Simulation summary

Co2 V1 (space group P4_2/mnm, No. 136); r²SCAN; bulk modulus 205 GPa
Ir3 Os2 Pd2 (space group R-3m, No. 166); r²SCAN; bulk modulus 316 GPa
Au1 B1 Ge7 Ni16 Pt15 Si24 (space group P1, No. 1); r²SCAN; bulk modulus 173 GPa
O1 Ra3 Sn1 (space group Pm-3m, No. 221); r2SCAN+rVV10; bulk modulus 38 GPa
Gd1 O6 Ta1 Ti1 (space group Pnc2, No. 30); r²SCAN; bulk modulus 169 GPa
Li3Zr2Ir4Te12 (space group P2/m); r2SCAN+D4; bulk modulus 51 GPa
Sc4Zr9S24 (space group C2/m); r²SCAN; bulk modulus 36 GPa
Na2CdGeO4 (space group Pc); r²SCAN; bulk modulus 70 GPa
Ga1 N1 Y3 (space group Pm-3m, No. 221); r2SCAN+rVV10; bulk modulus 97 GPa
Al2 Ni3 Sb2 (space group R-3m, No. 166); GGA-PBEsol; bulk modulus 63 GPa
Al2 Hf1 O5 (space group P2/m, No. 10); r²SCAN; bulk modulus 181 GPa
Bi1 Ca7 Cu16 O32 (space group P-4, No. 81); r2SCAN+U; bulk modulus 134 GPa